DFT results

ReHo3B7 (Cmcm, orthorhombic) by r2SCAN => density 9.79 g cm⁻³
Sn4ZnCu3La2 (P-4m2, tetragonal) by r2SCAN => density 7.67 g cm⁻³
Mn2Ag5F12 (C2/m, monoclinic) by r2SCAN+U => density 5.29 g cm⁻³
GaCuF5 (Immm, orthorhombic) by r2SCAN => density 4.42 g cm⁻³
Rb2V4O9 (P42/m) by r2SCAN+U => density 3.61 g cm⁻³
rutile PtO2 (P42/mnm) by r2SCAN => density 11.5 g cm⁻³ [lab value: PtO2 (P-3m1): density 10.2 g/cm³]
Mn3MgLa4O12 (P-1, triclinic) by r2SCAN+U => density 6.52 g cm⁻³
Cr2Mn4MgO12 (C2, monoclinic) by r2SCAN+U+rVV10 => density 4.42 g cm⁻³
Au4Pt3La2 (Fmmm, orthorhombic) by r2SCAN (remark: elastically unstable) => density 15.2 g cm⁻³
SnGa3Cu4Sr2 (P-4m2, tetragonal) by r2SCAN => density 6.44 g cm⁻³
NbB3 (C2/c) by r2SCAN => density 6.02 g cm⁻³
V4Al2O9 (C2/c, monoclinic) by r2SCAN+U => density 4.63 g cm⁻³
AuS (C2/c) by r2SCAN => density 9.37 g cm⁻³
Ru4MnTi5 (P4/mmm, tetragonal) by r2SCAN => density 8.14 g cm⁻³
double perovskite MgLa2GeO6 by r2SCAN => density 6.66 g cm⁻³
Ir4Ho3Ge13 (Pm-3n, cubic) by r2SCAN => density 10.2 g cm⁻³
V8NbTi3 (R3m, rhombohedral) by r2SCAN => density 5.96 g cm⁻³
6H-Ir2SmBa3O9 by r2SCAN => density 8.09 g cm⁻³
Pd2Ni (Immm, orthorhombic) by r2SCAN => density 11 g cm⁻³
NiFe2 (P-3m1, trigonal) by r2SCAN => density 8.18 g cm⁻³
V12FeAl3 (Pmmm) by r2SCAN => density 5.81 g cm⁻³
CaSrBa4 (P2/m, monoclinic) by r2SCAN => density 3.16 g cm⁻³
Ga9ZnSc2 (P4/mmm, tetragonal) by r2SCAN => density 6.39 g cm⁻³
Cu5MnF12 (C2/m) by r2SCAN+U => density 4.78 g cm⁻³